Task: estimate the rev-vdW-DF2 result for H abstraction from CH<sub>3</sub>OH* forming CH<sub>3</sub>O* and H* on Rh(211) functionalized with 1.7 acac per nm² (1.78 nm² cell, acac: acetylacetonate) (remark: this method missed its lab check on clean surfaces' barriers; the barrier may be too high, as the path starts above the reactants' lowest state; the clean surface's cell may differ in width).
Answer: change in transition-state energy from the clean surface, with both energies relative to the gas 0.08 eV

Q: What does r2SCAN+rVV10//rev-vdW-DF2 give for the reaction Mo((CH3)3CN)2(N(CH3)2)2* → Mo((CH3)3CN)(N(CH3)2)2* + (CH3)3CN* on Mo(321) precovered with 9.0 NH per nm² (1.67 nm² cell) (remark: the same calculation in rev-vdW-DF2 missed its lab check on clean surfaces' barriers; the barrier may be far too high, as the path may not begin at the reactant's lowest pose; the layer rearranges into a higher form than its reference, and a lower one may exist; the search may have missed a lower arrangement of the layer; DFT didn't follow the whole path; the clean surface's value is doubtful)?
A: The change in transition-state energy from the clean surface, with both energies relative to the gas is 5.16 eV.

Task: estimate the optB88-vdW//rev-vdW-DF2 result for the reaction Ir(CH2CHCHCH2)(Cp)* → Ir(CH2CHCHCH2)* + (Cp)* on Ir(111) precovered with 1.9 (Cp) per nm² (lateral cell area: 1.61 nm²) (remark: the same calculation in rev-vdW-DF2 missed its lab check on clean surfaces' barriers; the layer has a lower arrangement that the search missed; DFT didn't follow the whole path; it binds differently on the clean surface; the clean surface's value is doubtful).
Answer: change in transition-state energy from the clean surface, with both energies relative to the gas 0.20 eV